First-principles data

formula, space group, functional, result
Ca₄BiPO, I4mm, DFT (r2SCAN), n_o 2.767; refractive index n_c (E ∥ c) 2.666
ZrP₂S₆, Fdd2, DFT (r2SCAN), refractive index for polarisation parallel to the a-axis 2.017; index of refraction for b-polarized light 2.202; refractive index n_c (E ∥ c) 2.436